Formula	Symmetry	Case	Theory	Remark	Result
rhombohedral ZnMnTi2O6	R3, #146	for T = 300 K	r2SCAN+U	-	lattice thermal conductivity (a) 5.9 W/(m K); lattice thermal conductivity (b) 5.9 W/(m K); lattice thermal conductivity (c) 4.7 W/(m K)
orthorhombic bismuthyl nitrate	Aem2, #39	free carriers (electrons)	HSE06 + spin-orbit coupling	-	Seebeck coefficient at 300 K (doping 1e+18 per cm³) -636 μV/K; Seebeck coefficient at 300 K (doping 1e+19 per cm³) -437 μV/K; Seebeck coefficient at 300 K (doping 1e+20 per cm³) -240 μV/K; Seebeck coefficient at 300 K (doping 1e+21 per cm³) -50 μV/K
orthorhombic La2BiInO7	Imma, #74	-	DFT-r2SCAN	-	energy above hull 0.0 meV/atom; cohesive energy 5.45 eV/atom; density 7.28 g/cm³; formation energy with spin-orbit coupling -2.460 eV/atom
DyCoO3	Pnma	-	r2SCAN+U	-	rms displacement along one axis at 0 K (Dy) 0.029 Å; rms displacement along one axis at 0 K (Co) 0.032 Å; rms displacement along one axis at 0 K (O) 0.051 Å
orthorhombic lithium thiogallate	Pna21, #33	-	DFT-r2SCAN	-	vibrational free energy (50 K) 47 meV/atom; vibrational free energy (100 K) 45 meV/atom; vibrational free energy (200 K) 32 meV/atom; vibrational free energy (298 K) 11 meV/atom; vibrational free energy (600 K) -96 meV/atom; vibrational free energy (1000 K) -295 meV/atom
triclinic PbCuAsO4	P-1, #2	-	DFT-r2SCAN	-	vibrational free energy (50 K) 62 meV/atom; vibrational free energy (100 K) 58 meV/atom; vibrational free energy (200 K) 43 meV/atom; vibrational free energy (298 K) 20 meV/atom; vibrational free energy (600 K) -87 meV/atom; vibrational free energy (1000 K) -284 meV/atom
KScF4	C2/m	holes	r2SCAN + spin-orbit coupling	The holes are so heavy that they may hop rather than move in bands, which the calculation assumes	highest power factor over relaxation time (300 K) 7.0 ×10¹⁰ W/(m K² s); highest power factor over relaxation time (600 K) 6.8 ×10¹⁰ W/(m K² s); highest power factor over relaxation time (900 K) 6.1 ×10¹⁰ W/(m K² s)
BaSn(PO4)2	P-3	-	DFT-r2SCAN	-	static dielectric constant 9.8
lanthanum zirconate pyrochlore	-	free carriers (electrons)	HSE06 + spin-orbit coupling	-	highest power factor over relaxation time (300 K) 3.4 ×10¹⁰ W/(m K² s); highest power factor over relaxation time (600 K) 7.9 ×10¹⁰ W/(m K² s); highest power factor over relaxation time (900 K) 11 ×10¹⁰ W/(m K² s)
monoclinic lead metavanadate	C2/m, #12	free carriers (electrons)	r2SCAN + spin-orbit coupling	The electrons are so heavy that they may hop rather than move in bands, which the calculation assumes	Seebeck coefficient at 600 K (doping 1e+18 per cm³) -844 μV/K; Seebeck coefficient at 600 K (doping 1e+19 per cm³) -646 μV/K; Seebeck coefficient at 600 K (doping 1e+20 per cm³) -447 μV/K; Seebeck coefficient at 600 K (doping 1e+21 per cm³) -246 μV/K
monoclinic Ba2Bi2Si4O13	C2/c, #15	for T = 300 K	DFT-r2SCAN	-	frequency below which heat is carried (50%) 38 cm-1; frequency below which heat is carried (90%) 232 cm-1
orthorhombic potassium arsenite	Pbcm, #57	-	DFT-r2SCAN	-	electronic permittivity 3.00; ionic permittivity 3.62; refractive index 1.73; birefringence 0.186; reflectance below the gap 0.072; electronic polarisability 6.89 Å³ per formula unit
monoclinic Ba2AuN2	C2/c, #15	-	DFT-r2SCAN	-	rms displacement along one axis at 298 K (Ba) 0.122 Å; rms displacement along one axis at 298 K (Au) 0.172 Å; rms displacement along one axis at 298 K (N) 0.121 Å
rhombohedral CaYAsSe	R3m, #160	for T = 300 K	r2SCAN+rVV10	-	frequency below which heat is carried (50%) 84 cm-1; frequency below which heat is carried (90%) 139 cm-1
Ca2MnCrO6	P-1	-	r2SCAN+U and HSE06	-	highest polar longitudinal frequency 804 cm-1
orthorhombic chromium antimonate	Cmmm, #65	-	r2SCAN+U	-	isochoric specific heat at 298 K 0.443 J/(g K)